Calculated properties

Q: What does DFT-PBEsol give for the (110) surface plane of Mn3 Si1 (Fm-3m, No. 225) (7.9 Å slab)?
A: The total magnetic moment per atom is 0.86 Bohr magnetons per atom.

Q: What does DFT-r2SCAN give for a neutral vacant Pt site (Va_Pt) (next to 10 Fe and 2 Ni) in Fe8 Ni1 Pt3 (Pmmm, No. 47) (periodic cell with 48 atoms)?
A: The D(E) averaged from about 0.4 eV below to about 0.4 eV above EF is 0.672 states/eV per atom, the spin polarisation near the Fermi level is -64.32 %, the net spin magnetisation per cell is 103.1 μ_B and the maximum site-projected spin moment is 3.175 μ_B.

Q: What does mBEEF give for RbSrCl3 (P4/mbm)?
A: The mean atomic volume is 34.8 Å3/atom.

Task: estimate the PBEsol+DMFT result for Ca3 Ni2 O6 (I4/mmm, No. 139).
Answer: highest long-lived on-site d-electron moment in the paramagnetic (PM) phase 0.864 μ_B, instantaneous d-shell moment (maximum over sites) 1.401 μ_B and m*/m_band 3.264

Q: What does DFT-r2SCAN give for a Ni atom occupying an Al lattice site (Ni_Al) in Al1 C1 Ti3 (R-3m, No. 166) (site fraction 1/7)?
A: The substitution energy E_sub is 0.88 eV.

Q: What does DFT-PBEsol give for a Be atom occupying a Sn lattice site (Be_Sn) in Ru1 Sn2 (I4/mcm, No. 140) (site fraction 1/16)?
A: The substitution energy E_sub is 1.45 eV.

Q: What does DFT-r2SCAN give for the (110) surface plane of Ba1 Ca3 Sr2 (P4/mmm, No. 123) (13.0 Å slab)?
A: The average nearest-neighbour interatomic distance is 3.978 angstrom and the minimum atomic pair distance r_min is 3.935 angstrom.

Task: estimate the SG4 result for a neutral vacant La site (Va_La) (next to 4 Cl and 2 In) in Cl5 In1 La4 (P-1, No. 2) (periodic cell with 30 atoms).
Answer: D(E) averaged from about 0.4 eV below to about 0.4 eV above EF 0.514 states/eV per atom

Task: estimate the MS-PBEl result for the (010) surface plane of Li5 N4 Re1 (Pmmn, No. 59) (10.0 Å slab).
Answer: electron affinity χ 1.27 eV

Task: estimate the DFT (LDA) result for a two-dimensional (2D) nanosheet of P1 Sc2 Te2 (R-3m, No. 166) (1-layer).
Answer: D(E) averaged from about 0.2 eV below to about 0.2 eV above EF 0.522 states/eV per atom

Task: estimate the PET-OMat-S (machine-learned potential) result for the (100) surface plane of Cr2 Hf1 N5 Zr2 (C2/m, No. 12) (10.4 Å slab).
Answer: surface formation energy 1.33 J m-2

Q: What does B3LYP give for a La atom occupying a Sr lattice site (La_Sr) (15-fold site) in Ge1 O4 Sr2 (Ama2, No. 40) (site fraction 1/8) (remark: doubtful: the cell isn't fully relaxed)?
A: The computed largest energy gap near the Fermi level is 2.695 eV, the computed E_gap (HOMO-LUMO) is 1.620 eV, the net spin magnetisation per cell is 1 μ_B and the maximum site-projected spin moment is 0.192 μ_B.